Computed values

compound & space group & system & method & result \\
\hline
NH4Sn(SO4)F & P21/c & (100) slab, top layer F (out of HSF), then Sn, H, O, NHO2, HS (out of HSF) and H & r2SCAN+rVV10 & filled surface states above valence top 0.28 eV; empty surface states below conduction bottom 1.07 eV; tensile surface stress averaged over directions 0.0 N/m \\
pyrochlore scandium pyrosilicate & Fd-3m & cerium on the scandium site, under the most favorable growth conditions for the defect & r2SCAN with HSE06 band edges & formation energy with Fermi level at valence band top (charge +1) -1.41 eV; formation energy with Fermi level at valence band top (charge 0) 1.89 eV \\